Computed values

InGeTe2 (P21/c, monoclinic)
functional: r2SCAN+rVV10
calculated band gap: 0.00 eV

TiCrRe2 (Fm-3m)
functional: r2SCAN, for the best-conducting or the mean polarisation
remark: above a zero of ε1 at 0.28 eV that is too damped to count
energy of the lowest plasmon for the best-conducting or the mean polarisation: 16.75 eV

Ta9W (Cmmm)
functional: r²SCAN
calculated band gap: 0.00 eV

Y3Au3BiSb3 (R3c, rhombohedral)
functional: r2SCAN+rVV10
volume: 24.4 Å³/atom